DFT results

r2SCAN meta-GGA predicts that a Ga atom (bonded to 5 O; 3.67 Å from the defect) at an O vacancy holding one H (charge -1; as H on metal; the missing O was bonded to 3 In and 1 Zn; nearest metals In at 2.1 Å, Zn at 2.3 Å, In at 2.5 Å, In at 2.8 Å and Ga at 3.0 Å) in amorphous InGaZnO4 (remark: such values missed their lab check; a learned potential made the glass; it may ionize in a larger cell; metals trap two of the electrons, and in HSE06 such forms are almost never as stable as charge +1; includes a lasting rearrangement of the glass) has a ⁷¹Ga quadrupole coupling C_Q (eQV_zz/h) of -24.4 MHz and an asymmetry parameter η of the electric field gradient tensor of 0.69.